First-principles data

With vdW-DF3-opt2, we obtain for Ti₄GeC₂P (space group #187) a density of states within about 0.4 eV of the Fermi level of 0.420 states/eV per atom.